DFT results

According to r2SCAN meta-GGA, HgBeS2 (I-42d) (at 600 K) has a frequency at which the normalised accumulated lattice thermal conductivity reaches 50% of 45 1/cm and a frequency at which the normalised accumulated lattice thermal conductivity reaches 90% of 221 1/cm. At the r2SCAN meta-GGA level, TiCoRuAl (F-43m) (at 600 K) shows a frequency at which the normalised accumulated lattice thermal conductivity reaches 50% of 146 1/cm and a frequency at which the normalised accumulated lattice thermal conductivity reaches 90% of 267 1/cm. At the r2SCAN+rVV10 level, antifluorite K2Se (Fm-3m) (at 300 K) shows a frequency at which the normalised accumulated lattice thermal conductivity reaches 50% of 53 1/cm and a frequency at which the normalised accumulated lattice thermal conductivity reaches 90% of 108 1/cm. At the r2SCAN meta-GGA level, Y4C3 (I-43d) (at 300 K) shows a frequency at which the normalised accumulated lattice thermal conductivity reaches 50% of 92 1/cm and a frequency at which the normalised accumulated lattice thermal conductivity reaches 90% of 211 1/cm. According to r2SCAN+U, Bi2Fe4O9 (Pbam) (at 300 K) has a frequency at which the normalised accumulated lattice thermal conductivity reaches 50% of 37 1/cm and a frequency at which the normalised accumulated lattice thermal conductivity reaches 90% of 197 1/cm. According to r2SCAN meta-GGA, GdNbO4 (P2/c) (at 300 K) has a frequency at which the normalised accumulated lattice thermal conductivity reaches 50% of 67 1/cm and a frequency at which the normalised accumulated lattice thermal conductivity reaches 90% of 262 1/cm. At the r2SCAN+rVV10 level, In2S3 (P61) (at 300 K) shows a frequency at which the normalised accumulated lattice thermal conductivity reaches 50% of 25 1/cm and a frequency at which the normalised accumulated lattice thermal conductivity reaches 90% of 54 1/cm. According to r2SCAN+rVV10, Mg4TeSe2S (P-4m2) (at 600 K) has a frequency at which the normalised accumulated lattice thermal conductivity reaches 50% of 46 1/cm and a frequency at which the normalised accumulated lattice thermal conductivity reaches 90% of 112 1/cm. According to r2SCAN meta-GGA, BaTb2PdO5 (P4/mbm) (at 600 K) has a frequency at which the normalised accumulated lattice thermal conductivity reaches 50% of 64 1/cm and a frequency at which the normalised accumulated lattice thermal conductivity reaches 90% of 364 1/cm. At the r2SCAN meta-GGA level, Cu3(AsO4)2 (P-1) (at 600 K) shows a frequency at which the normalised accumulated lattice thermal conductivity reaches 50% of 61 1/cm and a frequency at which the normalised accumulated lattice thermal conductivity reaches 90% of 193 1/cm. At the r2SCAN meta-GGA level, CdGaAsS (R3m) (at 600 K) shows a frequency at which the normalised accumulated lattice thermal conductivity reaches 50% of 45 1/cm and a frequency at which the normalised accumulated lattice thermal conductivity reaches 90% of 104 1/cm. At the r2SCAN+U level, YFeTeO6 (P-31c) (at 300 K) shows a frequency at which the normalised accumulated lattice thermal conductivity reaches 50% of 72 1/cm and a frequency at which the normalised accumulated lattice thermal conductivity reaches 90% of 166 1/cm. At the r2SCAN+U level, InCr(BO3)2 (R-3) (at 300 K) shows a frequency at which the normalised accumulated lattice thermal conductivity reaches 50% of 82 1/cm and a frequency at which the normalised accumulated lattice thermal conductivity reaches 90% of 229 1/cm. According to r2SCAN+rVV10, Al2GeTe (I-42d) (at 600 K) has a frequency at which the normalised accumulated lattice thermal conductivity reaches 50% of 43 1/cm and a frequency at which the normalised accumulated lattice thermal conductivity reaches 90% of 94 1/cm. According to r2SCAN+U, Sr10FeRu4O20 (I4/m) (at 300 K) has a frequency at which the normalised accumulated lattice thermal conductivity reaches 50% of 62 1/cm and a frequency at which the normalised accumulated lattice thermal conductivity reaches 90% of 183 1/cm. According to r2SCAN meta-GGA, PrNbO4 (C2/c) (at 600 K) has a frequency at which the normalised accumulated lattice thermal conductivity reaches 50% of 72 1/cm and a frequency at which the normalised accumulated lattice thermal conductivity reaches 90% of 374 1/cm. According to r2SCAN+U, schafarzikite-type MnSb2O4 (at 600 K) has a frequency at which the normalised accumulated lattice thermal conductivity reaches 50% of 41 1/cm and a frequency at which the normalised accumulated lattice thermal conductivity reaches 90% of 255 1/cm. At the r2SCAN meta-GGA level, Cs4Mg3H10 (Cmce) (at 300 K) shows a frequency at which the normalised accumulated lattice thermal conductivity reaches 50% of 34 1/cm and a frequency at which the normalised accumulated lattice thermal conductivity reaches 90% of 62 1/cm. According to r2SCAN+rVV10, RhSb3S8 (R-3m) (at 600 K) has a frequency at which the normalised accumulated lattice thermal conductivity reaches 50% of 45 1/cm and a frequency at which the normalised accumulated lattice thermal conductivity reaches 90% of 116 1/cm. At the r2SCAN meta-GGA level, Er2O2S (P-3m1) (at 600 K) shows a frequency at which the normalised accumulated lattice thermal conductivity reaches 50% of 70 1/cm and a frequency at which the normalised accumulated lattice thermal conductivity reaches 90% of 154 1/cm. At the r2SCAN meta-GGA level, Ba3SrRu2O9 (P-3m1) (at 300 K) shows a frequency at which the normalised accumulated lattice thermal conductivity reaches 50% of 56 1/cm and a frequency at which the normalised accumulated lattice thermal conductivity reaches 90% of 256 1/cm. At the r2SCAN meta-GGA level, Ru2CrGe (Fm-3m) (at 300 K) shows a frequency at which the normalised accumulated lattice thermal conductivity reaches 50% of 144 1/cm and a frequency at which the normalised accumulated lattice thermal conductivity reaches 90% of 214 1/cm. According to r2SCAN+rVV10, CdAs2 (I4122) (at 300 K) has a frequency at which the normalised accumulated lattice thermal conductivity reaches 50% of 29 1/cm and a frequency at which the normalised accumulated lattice thermal conductivity reaches 90% of 94 1/cm. At the r2SCAN+rVV10 level, Ga2TeSeS (Cc) (at 600 K) shows a frequency at which the normalised accumulated lattice thermal conductivity reaches 50% of 27 1/cm and a frequency at which the normalised accumulated lattice thermal conductivity reaches 90% of 82 1/cm. According to r2SCAN meta-GGA, Ba4AgSb3O12 (Im-3m) (at 300 K) has a frequency at which the normalised accumulated lattice thermal conductivity reaches 50% of 77 1/cm and a frequency at which the normalised accumulated lattice thermal conductivity reaches 90% of 296 1/cm. According to r2SCAN meta-GGA, BeP2O6 (P21/c) (at 600 K) has a frequency at which the normalised accumulated lattice thermal conductivity reaches 50% of 126 1/cm and a frequency at which the normalised accumulated lattice thermal conductivity reaches 90% of 669 1/cm. At the r2SCAN meta-GGA level, distorted inverse spinel LiCuVO4 (at 300 K) shows a frequency at which the normalised accumulated lattice thermal conductivity reaches 50% of 83 1/cm and a frequency at which the normalised accumulated lattice thermal conductivity reaches 90% of 396 1/cm. At the r2SCAN meta-GGA level, InGaWO6 (P-31c) (at 300 K) shows a frequency at which the normalised accumulated lattice thermal conductivity reaches 50% of 55 1/cm and a frequency at which the normalised accumulated lattice thermal conductivity reaches 90% of 159 1/cm. At the r2SCAN+rVV10 level, Sr2Ca3Sb4 (P21/c) (at 300 K) shows a frequency at which the normalised accumulated lattice thermal conductivity reaches 50% of 32 1/cm and a frequency at which the normalised accumulated lattice thermal conductivity reaches 90% of 91 1/cm. According to r2SCAN meta-GGA, HgCdO2 (C2/m) (at 300 K) has a frequency at which the normalised accumulated lattice thermal conductivity reaches 50% of 40 1/cm and a frequency at which the normalised accumulated lattice thermal conductivity reaches 90% of 111 1/cm. According to r2SCAN+rVV10, K6MnSe4 (P63mc) (at 300 K) has a frequency at which the normalised accumulated lattice thermal conductivity reaches 50% of 28 1/cm and a frequency at which the normalised accumulated lattice thermal conductivity reaches 90% of 86 1/cm. At the r2SCAN+rVV10 level, CdSbP (C2) (at 300 K) shows a frequency at which the normalised accumulated lattice thermal conductivity reaches 50% of 27 1/cm and a frequency at which the normalised accumulated lattice thermal conductivity reaches 90% of 73 1/cm.